| Crystal | Symmetry | System | Theory | Remark | Result |
|---|---|---|---|---|---|
| titanium iridium silicide (TiIrSi) | Pnma, orthorhombic | (210) face | r2SCAN | on (210), O next to Ti, H to Ir and Ti | r2SCAN H2O* dissociation barrier 0.51 eV; E_ads(dissociated H2O, adjacent fragments, r2SCAN) -1.92 eV; energy of the H2O dissociation transition state with the r2SCAN functional -0.514 eV |
| η-Hf3N2 | R-3m | (01-15) surface | r2SCAN | on (01−15), next to Hf | r2SCAN H2O* dissociation barrier 0.20 eV; E_ads(dissociated H2O, adjacent fragments, r2SCAN) -3.99 eV; energy of the H2O dissociation transition state with the r2SCAN functional -0.67 eV |
| intermetallic SmCo4Sn6(001) slab | I-42m, tetragonal | - | r2SCAN | on (001), O next to Sm, H to Co and Sm | r2SCAN H2O* dissociation barrier 0.56 eV; energy of the H2O dissociation transition state with the r2SCAN functional -0.224 eV |
| Y5AsTe4(110) slab | I4/mmm, tetragonal | - | r2SCAN | on (110), O next to Y, H to As and Y | r2SCAN H2O* dissociation barrier 0.77 eV; energy of the H2O dissociation transition state with the r2SCAN functional -0.073 eV |
| sodium strontium iron arsenide (NaSrFe4As4) | Cmmm, orthorhombic | (010) face | r2SCAN | on (010), O next to Na and Sr, H to As, Na and Sr | r2SCAN H2O* dissociation barrier 0.43 eV; energy of the H2O dissociation transition state with the r2SCAN functional -0.42 eV |
| titanium tin antimonide (Ti4SnSb) | P-6m2, hexagonal | (11-20) face | r2SCAN | on (11−20), O next to Ti, H to Sn and Ti | r2SCAN H2O* dissociation barrier 0.27 eV; energy of the H2O dissociation transition state with the r2SCAN functional -0.511 eV |
| Mn3B | Cmcm | (130) surface | r2SCAN | on (130), next to Mn | r2SCAN H2O* dissociation barrier 0.52 eV; energy of the H2O dissociation transition state with the r2SCAN functional -0.082 eV; E_ads(dissociated H2O, adjacent fragments, r2SCAN) -1.78 eV |
| Zr5BN4(001) slab | I4/m, tetragonal | - | r2SCAN | on (001), O next to Zr, H to B and Zr | r2SCAN H2O* dissociation barrier 0.25 eV; energy of the H2O dissociation transition state with the r2SCAN functional -0.51 eV; E_ads(dissociated H2O, adjacent fragments, r2SCAN) -1.68 eV |